Relaxed structures from a DFT study of P on N's site next to interstitial N in GaN (P63mc)

They can include metastable forms, forms that only their symmetry keeps from distorting, and reference structures, such as a clean host or a free molecule. Many lattices were held, and may come from another functional. Learned potentials proposed many of the starting structures, and made any amorphous part.

A supercell with the defect (36 Ga, 36 N and 1 P atoms, net moment 1 μB), relaxed in r2SCAN:
73
Lattice="-7.9599 2.7574 5.1846 7.9599 -2.7574 5.1846 4.7759 8.2721 5.1846" pbc="T T T"
N 0.064 1.859 1.974
Ga -1.555 0.946 2.459
Ga 1.613 0.922 2.623
N -1.612 0.99 4.412
N 4.753 0.96 4.547
N 3.163 3.68 4.543
N 1.586 0.91 4.574
N -0.023 3.633 4.563
N -3.196 3.704 4.557
N 6.398 -1.66 4.709
Ga 4.737 -0.861 5.224
Ga -0.035 1.794 5.192
Ga 6.365 1.828 5.206
Ga -3.172 1.863 5.175
Ga 3.166 1.852 5.205
Ga 1.559 4.515 5.235
Ga -1.591 4.588 5.193
Ga 4.759 4.566 5.191
N 3.194 7.357 7.046
N 4.806 -0.88 7.146
N -3.241 1.952 7.119
N -1.559 4.534 7.143
N 4.722 4.573 7.122
N 7.831 4.602 7.113
N -4.808 4.651 7.143
N -3.09 7.196 7.134
N 6.394 7.374 7.135
N -0.016 1.809 7.159
N 3.169 1.84 7.154
N 6.361 1.828 7.155
N 1.588 4.545 7.158
N -0.017 7.361 7.157
Ga 1.592 6.415 7.64
Ga 4.797 6.427 7.663
Ga 1.591 0.883 7.782
Ga 4.764 0.935 7.799
Ga 7.949 0.905 7.806
Ga 0.026 3.655 7.811
Ga 3.164 3.666 7.811
Ga 6.282 3.669 7.776
Ga -3.226 3.763 7.779
Ga -1.525 6.331 7.805
Ga 7.977 6.432 7.77
Ga -4.781 6.481 7.783
Ga 0.12 9.18 7.811
Ga -1.68 1.252 7.972
Ga 9.212 3.605 7.978
N 1.522 6.429 9.592
N 4.832 6.402 9.61
N 1.602 0.926 9.729
N 6.34 3.663 9.723
N -1.6 6.414 9.742
N 7.983 6.426 9.719
N 0.02 3.712 9.755
N 3.166 3.7 9.759
N -3.126 9.163 9.754
N 0.021 9.194 9.752
N 9.413 3.576 9.9
Ga 3.152 7.376 9.913
Ga 11.097 4.627 10.124
Ga 0.071 1.897 10.421
Ga 3.178 1.859 10.382
Ga 4.771 4.597 10.367
Ga 7.89 4.61 10.415
Ga 1.594 4.66 10.378
Ga -0.013 7.348 10.353
Ga 6.379 7.335 10.353
Ga -1.564 10.131 10.389
P 3.527 7.145 12.043
N 1.566 4.642 12.346
N 6.55 7.334 12.309
Ga 5.183 6.197 13.058
N 2.6 7.694 13.25

A supercell with the defect (36 Ga, 36 N and 1 P atoms, net moment 1 μB), relaxed in HSE06:
73
Lattice="-7.9599 2.7574 5.1846 7.9599 -2.7574 5.1846 4.7759 8.2721 5.1846" pbc="T T T"
N 0.062 1.861 1.973
Ga -1.556 0.95 2.461
Ga 1.61 0.924 2.622
N -1.613 0.99 4.415
N 4.752 0.96 4.548
N 3.162 3.681 4.545
N 1.585 0.911 4.574
N -0.023 3.635 4.564
N -3.198 3.704 4.558
N 6.394 -1.664 4.705
Ga 4.738 -0.862 5.225
Ga -0.035 1.796 5.192
Ga 6.365 1.829 5.206
Ga -3.174 1.863 5.175
Ga 3.165 1.852 5.204
Ga 1.557 4.521 5.232
Ga -1.592 4.588 5.192
Ga 4.758 4.565 5.193
N 4.806 -0.88 7.146
N -3.24 1.949 7.122
N -1.56 4.534 7.144
N -4.807 4.649 7.145
N 4.724 4.572 7.123
N 7.833 4.602 7.116
N -3.089 7.197 7.137
N 3.193 7.357 7.06
N 6.393 7.375 7.135
N -0.019 1.808 7.162
N 3.168 1.841 7.155
N 6.36 1.83 7.156
N 1.586 4.546 7.157
N -0.018 7.36 7.157
Ga 1.587 6.413 7.641
Ga 4.799 6.426 7.664
Ga 1.59 0.884 7.783
Ga 4.764 0.936 7.799
Ga 7.949 0.906 7.805
Ga 0.024 3.655 7.809
Ga 3.163 3.668 7.808
Ga 6.284 3.67 7.777
Ga -3.226 3.76 7.779
Ga -1.527 6.33 7.804
Ga 7.974 6.433 7.772
Ga -4.781 6.48 7.784
Ga 0.121 9.181 7.809
Ga -1.683 1.24 7.969
Ga 9.218 3.611 7.975
N 1.522 6.429 9.595
N 4.832 6.402 9.613
N 1.6 0.927 9.732
N 6.341 3.664 9.725
N -1.601 6.415 9.742
N 7.982 6.428 9.722
N 0.019 3.711 9.755
N 3.166 3.7 9.758
N -3.124 9.162 9.754
N 0.021 9.194 9.752
N 9.414 3.581 9.896
Ga 3.151 7.377 9.896
Ga 11.099 4.626 10.122
Ga 0.065 1.895 10.419
Ga 3.177 1.86 10.382
Ga 4.77 4.597 10.367
Ga 7.891 4.61 10.415
Ga 1.594 4.66 10.378
Ga -0.014 7.348 10.353
Ga 6.378 7.337 10.354
Ga -1.563 10.131 10.39
P 3.541 7.135 12.028
N 1.567 4.644 12.348
N 6.55 7.334 12.314
Ga 5.191 6.192 13.063
N 2.618 7.683 13.235

A supercell with the defect (36 Ga, 36 N and 1 P atoms, net moment 1 μB), relaxed in PBEsol:
73
Lattice="-7.9599 2.7574 5.1846 7.9599 -2.7574 5.1846 4.7759 8.2721 5.1846" pbc="T T T"
N 0.064 1.859 1.973
Ga -1.555 0.948 2.459
Ga 1.612 0.924 2.624
N -1.614 0.993 4.412
N 4.752 0.961 4.546
N 3.162 3.681 4.544
N 1.586 0.911 4.574
N -0.025 3.633 4.563
N -3.197 3.705 4.557
N 6.398 -1.659 4.706
Ga 4.737 -0.862 5.223
Ga -0.035 1.792 5.193
Ga 6.365 1.827 5.207
Ga -3.174 1.864 5.175
Ga 3.165 1.853 5.205
Ga 1.556 4.516 5.233
Ga -1.592 4.589 5.192
Ga 4.759 4.563 5.193
N 3.193 7.357 7.048
N 4.807 -0.88 7.144
N -3.243 1.951 7.119
N -1.559 4.531 7.142
N 4.722 4.572 7.123
N 7.831 4.604 7.112
N -4.808 4.652 7.144
N -3.089 7.193 7.135
N 6.393 7.375 7.136
N -0.015 1.808 7.158
N 3.167 1.84 7.155
N 6.361 1.829 7.155
N 1.587 4.545 7.157
N -0.017 7.361 7.155
Ga 1.59 6.414 7.639
Ga 4.797 6.427 7.664
Ga 1.589 0.883 7.783
Ga 4.764 0.935 7.799
Ga 7.948 0.906 7.806
Ga 0.025 3.654 7.811
Ga 3.163 3.666 7.811
Ga 6.283 3.67 7.777
Ga -3.226 3.763 7.779
Ga -1.524 6.328 7.805
Ga 7.975 6.433 7.772
Ga -4.781 6.483 7.784
Ga 0.122 9.18 7.811
Ga -1.681 1.247 7.966
Ga 9.214 3.609 7.973
N 1.519 6.43 9.592
N 4.83 6.403 9.612
N 1.601 0.926 9.73
N 6.338 3.665 9.723
N -1.601 6.414 9.742
N 7.981 6.428 9.72
N 0.021 3.713 9.755
N 3.166 3.7 9.758
N -3.122 9.161 9.758
N 0.021 9.195 9.751
N 9.412 3.577 9.897
Ga 3.147 7.38 9.906
Ga 11.1 4.626 10.12
Ga 0.07 1.898 10.42
Ga 3.177 1.86 10.382
Ga 4.768 4.599 10.368
Ga 7.889 4.61 10.413
Ga 1.595 4.662 10.379
Ga -0.015 7.349 10.352
Ga 6.376 7.336 10.355
Ga -1.563 10.131 10.391
P 3.539 7.131 12.034
N 1.566 4.642 12.345
N 6.551 7.334 12.311
Ga 5.192 6.19 13.066
N 2.612 7.689 13.258

A supercell with the defect (36 Ga, 36 N and 1 P atoms, net moment 1 μB), relaxed in RPBE:
73
Lattice="-7.9599 2.7574 5.1846 7.9599 -2.7574 5.1846 4.7759 8.2721 5.1846" pbc="T T T"
N 0.069 1.858 1.975
Ga -1.553 0.947 2.452
Ga 1.616 0.922 2.628
N -1.615 0.995 4.408
N 4.752 0.961 4.546
N 3.162 3.681 4.542
N 1.586 0.91 4.577
N -0.025 3.63 4.564
N -3.197 3.706 4.558
N 6.4 -1.66 4.711
Ga 4.735 -0.861 5.222
Ga -0.036 1.789 5.193
Ga 6.365 1.826 5.208
Ga -3.173 1.864 5.175
Ga 3.166 1.853 5.206
Ga 1.557 4.511 5.234
Ga -1.591 4.59 5.192
Ga 4.757 4.564 5.192
N 3.195 7.357 7.043
N 4.807 -0.878 7.144
N -3.242 1.954 7.117
N -1.556 4.529 7.142
N 4.719 4.572 7.122
N 7.828 4.603 7.11
N -4.81 4.654 7.144
N -3.089 7.191 7.135
N 6.396 7.375 7.138
N -0.013 1.805 7.157
N 3.167 1.84 7.156
N 6.362 1.828 7.155
N 1.589 4.543 7.158
N -0.019 7.362 7.157
Ga 1.591 6.413 7.631
Ga 4.799 6.427 7.66
Ga 1.589 0.88 7.782
Ga 4.764 0.936 7.801
Ga 7.949 0.904 7.807
Ga 0.027 3.652 7.812
Ga 3.163 3.665 7.814
Ga 6.28 3.669 7.777
Ga -3.227 3.767 7.778
Ga -1.522 6.326 7.807
Ga 7.98 6.43 7.77
Ga -4.782 6.486 7.783
Ga 0.125 9.179 7.814
Ga -1.677 1.254 7.967
Ga 9.209 3.602 7.975
N 1.516 6.43 9.588
N 4.831 6.403 9.609
N 1.603 0.926 9.728
N 6.337 3.665 9.723
N -1.602 6.414 9.743
N 7.981 6.428 9.718
N 0.022 3.714 9.756
N 3.165 3.701 9.761
N -3.126 9.164 9.761
N 0.02 9.195 9.754
N 9.413 3.575 9.904
Ga 3.145 7.381 9.9
Ga 11.099 4.627 10.125
Ga 0.076 1.899 10.42
Ga 3.177 1.86 10.383
Ga 4.767 4.603 10.37
Ga 7.886 4.612 10.413
Ga 1.597 4.666 10.38
Ga -0.014 7.348 10.352
Ga 6.373 7.335 10.355
Ga -1.563 10.132 10.392
P 3.534 7.134 12.03
N 1.566 4.641 12.344
N 6.553 7.334 12.31
Ga 5.189 6.192 13.066
N 2.604 7.692 13.251
